With PBEsol, we obtain for a 2D sheet of WMoTe<sub>4</sub> (Pm, no. 6) (1 monolayer) an electronic DOS in a window of about ±0.2 eV centered on the Fermi energy of 0.184 states/eV per atom.

With SevenNet-0 (machine-learned potential), we obtain for MoCrB2 (I41md) a lowest optical phonon frequency at Γ (imaginary shown as negative) of 101.0 cm⁻¹.

Calculations on O substituting for F (site 1 of 4) in CaPbF4 (P21/m) (6.25% O) with HSE06@PBE yield a calculated widest DOS gap near the Fermi level E<sub>F</sub> of 4.061 eV, a calculated energy gap between occupied and unoccupied states of 1.377 eV, a net μ<sub>spin</sub> per cell of 1 Bohr magnetons and a maximum site-projected spin moment of 0.248 Bohr magnetons.

With BLYP, we obtain for a Cs-on-Ba substitution in BaFe<sub>2</sub>PAs (I4mm, no. 107) (1 out of 5) an electronic DOS in a window of about ±0.4 eV centered on the Fermi energy of 0.775 states/eV per atom.

With PET-MAD-S 1.6 (machine-learned potential), we obtain for a neutral Ga vacancy in ZrTi<sub>2</sub>Ga<sub>4</sub> (I4/mmm, no. 139) (28-atom supercell, referenced to the pure elements) an energy of formation of 2.39 eV.

Calculations on the (010) surface of PtPdGeSi (P21/m) (7.2 Å film) with r²SCAN (remark: doubtful: it includes the strain energy of another functional's geometry) yield a specific surface energy of 1.35 J/m2.

With PBEsol, we obtain for Nb<sub>2</sub>MoSi<sub>6</sub>(001) surface (C222, no. 21) (slab thickness = 19.6 Å) an E<sub>vac</sub> − E<sub>F</sub> of 3.96 eV.

With PBEsol, we obtain for AlSb(110) surface (F-43m, no. 216) (slab thickness = 8.7 Å) an average nearest-neighbor distance ⟨d<sub>NN</sub>⟩ of 2.659 angstrom, a film thickness measured between the outermost atomic centers of 7.133 angstrom and a shortest interatomic distance of 2.649 angstrom.

With r²SCAN, we obtain for Sr<sub>4</sub>CuCoN<sub>4</sub>(100) surface (C2/m, no. 12) (slab thickness = 12.4 Å) an electron affinity of 1.71 eV.

With PBEsol, we obtain for a C-on-N substitution (site 2 of 2) in a sheet of ScNbN<sub>2</sub>Br<sub>2</sub> (12.5% C-doped) (remark: doubtful: the moment doesn't fit the electron count, so bands are partly filled on this k-mesh) a net μ<sub>spin</sub> per cell of 0.556 Bohr magnetons and a maximum site-projected spin moment of 0.137 Bohr magnetons.

With PET-MAD-S 1.6 (machine-learned potential), we obtain for Zn<sub>3</sub>Ag (Imm2, no. 44) an atomic volume of 14.9 A^3/atom.

Calculations on B<sub>4</sub>Sb<sub>3</sub>As (P-43m, no. 215) with PBE yield a density ρ of 5.817 g/cm³, an average nearest-neighbor distance ⟨d<sub>NN</sub>⟩ of 2.191 angstrom, a lattice parameter along the a axis of 5.168 angstrom, an As–neighbour distance averaged over the 4 closest atoms of 2.143 angstrom and a Sb–neighbour distance averaged over the 4 closest atoms of 2.271 angstrom.

Calculations on In2TeS (Pmn21) with TPSS (remark: doubtful: it includes the strain energy of another functional's geometry) yield a formation energy from the elements of -0.36 eV per atom.

With PBE, we obtain for AuIn<sub>2</sub>Sn<sub>2</sub>(001) surface (C2/m, no. 12) (slab thickness = 6.4 Å) an average nearest-neighbor distance ⟨d<sub>NN</sub>⟩ of 2.966 angstrom, a film thickness measured between the outermost atomic centers of 4.156 angstrom and a shortest interatomic distance of 2.955 angstrom.

Calculations on HgZnSeTe (P3m1, no. 156) with revPBE yield an atomic volume of 31.6 A^3/atom.

With PBE, we obtain for ZrTiN(010) surface (Cmmm, no. 65) (slab thickness = 3.8 Å) an electronic DOS in a window of about ±0.2 eV centered on the Fermi energy of 1.031 states/eV per atom.

Calculations on Ta<sub>2</sub>NbWO<sub>6</sub> (Cm, no. 8) with PBEsol yield an electronic DOS in a window of about ±0.4 eV centered on the Fermi energy of 0.280 states/eV per atom and an energy of mixing ΔE<sub>mix</sub> (reference states: TaNbO<sub>3</sub> and TaWO<sub>3</sub>, both in space group Cm) of -0.746 meV atom⁻¹.

Calculations on the (010) surface of HfZrO4 (P21/m) (7.2 Å film) with PBEsol yield an electron affinity of 2.45 eV.

Calculations on Si substituting for P in In2AlPAs2 (Cm) (25% Si) with PBE yield a lattice parameter along the a axis of 13.98 angstrom, a b-axis lattice constant of 4.219 angstrom, a cell parameter along the c axis of 5.935 angstrom, an average distance from the dopant site to its 4 nearest neighbors of 2.548 angstrom and a relative change in volume per atom of 0.750 %.

Calculations on face-centered cubic Au(111) surface (slab thickness = 9.5 Å) with PBEsol yield a specific surface energy of 0.98 J/m2. In experiments on Au (Fm-3m), the mean surface energy is 1.4 J/m² (solid-vapor).

Calculations on a neutral Ga vacancy (site 5 of 5) in Ga<sub>5</sub>Al<sub>3</sub>N<sub>8</sub> (P3m1, no. 156) (48 atoms per supercell) with PBE yield a net μ<sub>spin</sub> per cell of 3 Bohr magnetons and a maximum site-projected spin moment of 0.538 Bohr magnetons.

With r²SCAN, we obtain for YB<sub>4</sub>(100) surface (P4/mbm, no. 127) (slab thickness = 3.5 Å) (remark: doubtful: it includes the strain energy of another functional's geometry) a specific surface energy of 2.08 J/m2.

Calculations on a Ti-on-Sc substitution in YScInN<sub>3</sub> (P3m1, no. 156) (1 out of 4) with PBEsol yield a lattice parameter along the a axis of 3.294 angstrom, a cell parameter along the c axis of 7.961 angstrom, an average distance from the dopant site to its 6 nearest neighbors of 2.202 angstrom and a relative change in volume per atom of -1.520 %.

With PBE, we obtain for SnSiO<sub>4</sub>(100) surface (P-42<sub>1</sub>m, no. 113) (slab thickness = 4.5 Å) an E<sub>vac</sub> − E<sub>VBM</sub> of 7.92 eV.